First-principles data

transition-state theory on r²SCAN+rVV10 (no better than guessing on published processes) run on clean Ru(0001) vs. amorphous HfO2 with 6.7 OH/nm², initial uptake of (cyclopentadienyl)tris(dimethylamido)hafnium after the inhibitor iodoethane (100 Pa; a layer with a one-molecule gap in each cell wherever it stays), precursor pressure of 10 Pa (remark: this method missed its lab check on sticking probabilities; first steps on ideal surfaces, not a film's selectivity; one patch of a glass that a learned potential made; this approach missed its lab check on selectivity; uptake on Ru(0001) may be too high) finished: log10 of the uptake rate on Ru(0001) over that on HfO2 (150 °C) = 0.0, log10 of the uptake rate on Ru(0001) over that on HfO2 (250 °C) = 0.6, log10 of the uptake rate on Ru(0001) over that on HfO2 (350 °C) = 1.8